{"compound": "gaseous W(CO)(PH3)", "system": "name: carbonyl(phosphine)tungsten", "method": "B2GP-PLYP-D3(BJ)//ωB97X-D3(BJ)", "remark": "the singlet is spin-contaminated, so the true gap is probably about twice this", "ΔE(triplet → singlet) excluding zero-point energy [eV]": 0.26}
{"compound": "elementary step *MoCl4 + *BH2 → *MoCl3 + *BH2Cl on the Mo(111) surface", "method": "r²SCAN+rVV10//rev-vdW-DF2", "remark": "this method puts whole depositions too far uphill", "reaction energy relative to isolated adsorbed species, without coadsorbate interactions [eV]": -0.96}
{"compound": "gas-phase DEA channel Co(SiH3)(CO) + e⁻ → Co(SiH3)⁻ + CO", "method": "ωB97M-V//ωB97X-D3(BJ)", "remark": "not checked against measurements; a ground state's spin is unsure", "thermochemical threshold Eth(0 K) [eV]": 0.39}
{"compound": "ring opening of adsorbed cyclo[CCCHCHCH] to adsorbed CHCHCHCC on the Si-terminated (011) surface of PtSi (lattice parameters b < a < c)", "method": "harmonic transition-state theory on rev-vdW-DF2", "remark": "this method missed its lab check on barriers", "base-10 logarithm of the forward reaction rate constant in s⁻¹ at 200 °C": -12.6, "base-10 logarithm of the forward reaction rate constant in s⁻¹ at 300 °C": -8.1, "base-10 logarithm of the forward reaction rate constant in s⁻¹ at 400 °C": -5.0}
{"compound": "C", "space_group": "Fd-3m", "system": "interstitial B, in its lowest form at each charge", "method": "HSE06", "remark": "a doubtful state", "change in defect formation energy at -1.5% volumetric strain under hydrostatic deformation, charge state 0 [meV]": 501, "change in defect formation energy at +1.5% volumetric strain under hydrostatic deformation, charge state 0 [meV]": -491, "strain-induced change in formation energy of the defect in charge state 0, most favourable orientation, (001) biaxial strain of -2% [meV]": 686, "strain-induced change in formation energy of the defect in charge state 0, most favourable orientation, (001) biaxial strain of +2% [meV]": -1466, "strain-induced shift in formation energy for the lowest-energy defect orientation, uniaxial stress along [110], -1% strain, q = 0 [meV]": 148, "strain-induced shift in formation energy for the lowest-energy defect orientation, uniaxial stress along [110], +1% strain, q = 0 [meV]": -499}
{"compound": "wurtzite CoO(0001) with 5.7 bridging OH per nm² (a model of cobalt's native oxide) versus amorphous SiO2 with 4.1 OH per nm²", "system": "initial uptake of bis(cyclopentadienyl)ruthenium with no inhibitor, precursor pressure at the surface 10 Pa", "method": "transition-state theory on HSE06-D3(BJ)//r²SCAN+rVV10 (no better than guessing on published processes)", "remark": "r2SCAN+rVV10 missed its lab check on sticking probabilities; first steps on ideal surfaces, not a film's selectivity; one patch of a glass that a learned potential made; the slab has a lower form; this approach missed its lab check on selectivity; uptake on oxidised Co is rough", "base-10 logarithm of the oxidized-Co-to-SiO2 uptake rate ratio at 150 °C": 10.9, "base-10 logarithm of the oxidized-Co-to-SiO2 uptake rate ratio at 250 °C": 8.6, "base-10 logarithm of the oxidized-Co-to-SiO2 uptake rate ratio at 350 °C": 7.2}
{"compound": "WF6 on a β-Si3N4(0001) substrate with NH2 and NH areal densities of 6.0 and 6.0 nm⁻², respectively", "system": "undissociated, 0.67 molecules/nm²", "method": "r²SCAN+rVV10", "remark": "not checked against measurements", "Ead (negative values indicate attraction to the surface) [eV]": -1.04}
{"compound": "hydroxylated α-Al2O3 substrate, (0001) face, bridging OH site density 15.3 nm⁻²", "system": "reaction O-SiMe3* + AlMe3 → O-AlMe2* + SiMe4 (inhibitor's displacement; following O-H* + SiMe3(NMe2) → O-SiMe3* + HNMe2; the grafted Si is bonded to one O of the surface), in-plane supercell area 1.37 nm²", "method": "rev-vdW-DF2//r²SCAN+rVV10", "remark": "not checked against measurements; a higher saddle may lie on the way; other bonds change too", "ΔE‡ (from the adsorbed state) [eV]": 2.08, "transition state energy with respect to the isolated reactants [eV]": 1.61, "reverse barrier from the adsorbed products [eV]": 3.09, "overall energy barrier including desorption (largest rise from any state to a later one) [eV]": 2.08}
{"compound": "the reaction BHN(C(CH3)(NCH3))(CH3)* → Me-amd* + BH* on Ir(111)", "system": "Me-amd: N,N'-dimethylacetamidinate", "method": "harmonic transition-state theory on optB88-vdW//rev-vdW-DF2", "remark": "the same calculation in rev-vdW-DF2 missed its lab check on barriers", "base-10 logarithm of the forward reaction rate constant in s⁻¹ at 200 °C": 9.5, "base-10 logarithm of the forward reaction rate constant in s⁻¹ at 300 °C": 10.4, "base-10 logarithm of the forward reaction rate constant in s⁻¹ at 400 °C": 11.1, "log10 of the reverse rate constant in s⁻¹ at 300 °C, per site at unit coverages": 8.4}
{"compound": "oxygen vacancy occupied by two hydrogen atoms in low-density amorphous InGaZnO4 (5.53 g/cm³)", "system": "mean of the values at the individual sites", "method": "HSE06", "remark": "a learned potential made the glass; not checked against measurements", "H incorporation energy per atom in the vacancy, referenced to H2 gas, charge 0 when empty and 0 when filled, Fermi level at the CBM (negative is favorable) [eV]": 0.15, "H incorporation energy per atom in the vacancy, referenced to H2 gas, charge +2 when empty and 0 when filled, Fermi level at the CBM (negative is favorable) [eV]": 0.08}
{"compound": "AlN with dual cation substitution by Mg (16.7%) and Ta (8.33%) in the layered-hexagonal (h-BN-type) phase, layers held planar", "system": "film constrained in plane to the (0001) net of the wurtzite phase, equibiaxial strain 0%, alloy modeled by one Al36Mg8Ta4N48 SQS", "method": "LDA", "remark": "not checked against measurements", "energy relative to the wz film [meV per formula unit]": 281.9}
{"compound": "I in place of one Si atom 1.4 Å below the Si-terminated MnP-type RhSi(011) surface", "system": "axes b < a < c", "method": "r²SCAN+rVV10 on rescaled rev-vdW-DF2 geometries", "remark": "the same calculation in rev-vdW-DF2 missed its lab check on pure metals; metastable, as the impurity lies over 1 eV lower away from the site; reference state: a whole plane shifted sideways, so it may depend on the slab's size", "energy of the impurity at this site relative to the same kind of site 4.2 Å deep (negative means more stable here) [eV]": -0.13}